Calculated properties

Calculations on HgCd3S2Te2 (P3m1) with SevenNet-l3i5 (machine-learned potential) yield an elastic constant C44 of 11.22 GPa, a Poisson's ratio (Hill average) of 0.362, a longitudinal speed of sound in a polycrystal of 3.148 km/s, a transverse speed of sound in a polycrystal of 1.465 km/s and an elastic Debye temperature of 155.9 K.
With MACE-MPA-0 (machine-learned potential), we obtain for tetragonal B2CSe (I-42d, tetragonal) an elastic constant C44 of 169.9 GPa, a Poisson's ratio (Hill average) of 0.244, a longitudinal speed of sound in a polycrystal of 8.977 km/s, a transverse speed of sound in a polycrystal of 5.226 km/s and an elastic Debye temperature of 794.9 K.
Calculations on tetragonal CdAg2SiO4 (I-42m, tetragonal) with SevenNet-0 (machine-learned potential) yield an elastic constant C44 of 5.89 GPa, a Poisson's ratio (Hill average) of 0.435, a longitudinal speed of sound in a polycrystal of 4.346 km/s, a transverse speed of sound in a polycrystal of 1.471 km/s and an elastic Debye temperature of 202.8 K.
Calculations on RbYIn2F6 (R3) with SevenNet-0 (machine-learned potential) yield an elastic constant C44 of 10.93 GPa, a Poisson's ratio (Hill average) of 0.249, a longitudinal speed of sound in a polycrystal of 2.354 km/s, a transverse speed of sound in a polycrystal of 1.361 km/s and an elastic Debye temperature of 156.6 K.
Calculations on cubic CaCs2GeCl6 (Fm-3m, cubic) with GGA-PBEsol yield an elastic constant C44 of 10.39 GPa, a Poisson's ratio (Hill average) of 0.280, a longitudinal speed of sound in a polycrystal of 3.864 km/s, a transverse speed of sound in a polycrystal of 2.137 km/s and an elastic Debye temperature of 228.4 K.
With PET-MAD-S 1.6 (machine-learned potential), we obtain for hexagonal ordered AgIn0.5Ga0.5O2 (P-6m2, hexagonal) an elastic constant C44 of 9.54 GPa and a Poisson's ratio (Hill average) of 0.385.
Calculations on hexagonal PtBaSe (P63/mmc, hexagonal) with PET-OMAD-S (machine-learned potential) yield an elastic constant C44 of 28.81 GPa, a Poisson's ratio (Hill average) of 0.312, a longitudinal speed of sound in a polycrystal of 3.450 km/s, a transverse speed of sound in a polycrystal of 1.804 km/s and an elastic Debye temperature of 205.8 K.
Calculations on L12 Zn3Ti with DFT-LDA yield an elastic constant C44 of 90.23 GPa, a Poisson's ratio (Hill average) of 0.313, a longitudinal speed of sound in a polycrystal of 5.208 km/s, a transverse speed of sound in a polycrystal of 2.719 km/s and an elastic Debye temperature of 377.1 K.
Calculations on tetragonal HfBaN2 (P4/nmm, tetragonal) with PET-OMAD-S (machine-learned potential) yield an elastic constant C44 of 22.76 GPa, a Poisson's ratio (Hill average) of 0.397, a longitudinal speed of sound in a polycrystal of 4.152 km/s, a transverse speed of sound in a polycrystal of 1.718 km/s and an elastic Debye temperature of 222.8 K.
With PET-MAD-S 1.6 (machine-learned potential), we obtain for ZnSnF6 (P312) an elastic constant C44 of 42.70 GPa, a Poisson's ratio (Hill average) of 0.253, a longitudinal speed of sound in a polycrystal of 4.466 km/s, a transverse speed of sound in a polycrystal of 2.570 km/s and an elastic Debye temperature of 364.5 K.
Calculations on rhombohedral NiMo3Ta2 (R-3m, rhombohedral) with PET-OMat-S (machine-learned potential) yield an elastic constant C44 of 62.33 GPa, a highest zone-centre vibration of the computed cell of 336.4 cm⁻¹, a Poisson's ratio (Hill average) of 0.360, a longitudinal speed of sound in a polycrystal of 4.967 km/s, a transverse speed of sound in a polycrystal of 2.321 km/s and an elastic Debye temperature of 308.5 K.
Calculations on tetragonal BiCaPb2Br2Cl (P4/mmm, tetragonal) with PET-OMAD-S (machine-learned potential) yield an elastic constant C44 of 7.33 GPa, a Poisson's ratio (Hill average) of 0.340, a longitudinal speed of sound in a polycrystal of 2.811 km/s, a transverse speed of sound in a polycrystal of 1.384 km/s and an elastic Debye temperature of 143.1 K.
With PET-OMAD-S (machine-learned potential), we obtain for CaBi2O6 (P-31m) an elastic constant C44 of 36.95 GPa, a Poisson's ratio (Hill average) of 0.299, a longitudinal speed of sound in a polycrystal of 4.382 km/s, a transverse speed of sound in a polycrystal of 2.346 km/s and an elastic Debye temperature of 318.3 K.
Calculations on trigonal In2CCl2 (P-3m1, trigonal) with PET-MAD-S 1.6 (machine-learned potential) yield an elastic constant C44 of 4.49 GPa and a Poisson's ratio (Hill average) of 0.260.
With MACE-MPA-0 (machine-learned potential), we obtain for Cd2SnSiAs4 (I-42m) an elastic constant C44 of 24.09 GPa, a Poisson's ratio (Hill average) of 0.361, a longitudinal speed of sound in a polycrystal of 3.837 km/s, a transverse speed of sound in a polycrystal of 1.788 km/s and an elastic Debye temperature of 199.4 K.
With HSE, we obtain for rhombohedral ordered Na0.5Li0.5SnF3 (R3, rhombohedral) an elastic constant C44 of 4.17 GPa.